non-crystalline InGaZnO4 formed by cooling at 270 kelvin per picosecond, O atom (bonded to 1 In, 2 Ga and 1 Zn at 1.95 to 2.23 Å), pristine, quenched model 4 by DFT-r2SCAN (remark: such values missed their lab check; a learned potential made the glass) => electric quadrupole coupling constant C_Q of the O-17 nucleus -1.45 MHz, asymmetry parameter of the nuclear quadrupole interaction 0.80
amorphous In-Zn mixed oxide with a molar In-to-Zn ratio of 1:3, O atom (bonded to 2 In and 2 Zn; 3.02 Å from the defect) at an O vacancy (charge 0; the missing O was bonded to 2 In and 2 Zn; nearest metals In at 1.7 Å, Zn at 2.3 Å, In at 2.5 Å, Zn at 2.6 Å and Zn at 3.1 Å) by DFT-r2SCAN (remark: such values missed their lab check; a learned potential made the glass; it may ionize in a larger cell; includes a lasting rearrangement of the glass) => electric quadrupole coupling constant C_Q of the O-17 nucleus 1.80 MHz, asymmetry parameter of the nuclear quadrupole interaction 0.57
amorphous multicomponent oxide with In, Ga and Zn cations in a mole ratio of 2:1:3, O atom (neighbours Zn at 1.93 Å (which has 4 O), Zn at 1.96 Å (4 O), Zn at 2.00 Å (4 O), In at 2.29 Å (5 O); 2.48 Å from the defect) at an O vacancy (charge +2; the missing O was bonded to 1 In, 1 Ga and 2 Zn; nearest metals Zn at 2.1 Å, Zn at 2.1 Å, In at 2.4 Å, Ga at 2.6 Å and In at 3.0 Å) by DFT-r2SCAN (remark: such values missed their lab check; a learned potential made the glass) => electric quadrupole coupling constant C_Q of the O-17 nucleus -1.38 MHz, asymmetry parameter of the nuclear quadrupole interaction 0.89
amorphous multicomponent oxide with In, Ga and Zn cations in a mole ratio of 1:2:1, O atom (bonded to 1 In, 1 Ga and 1 Zn; 2.98 Å from the defect) at an O vacancy (charge 0; the missing O was bonded to 2 Ga and 1 Zn; nearest metals Zn at 1.6 Å, Ga at 1.6 Å, Ga at 1.6 Å, Ga at 3.1 Å and Ga at 3.3 Å) by HSE06 on r2SCAN geometries (remark: such values missed their lab check; a learned potential made the glass) => electric quadrupole coupling constant C_Q of the O-17 nucleus 5.54 MHz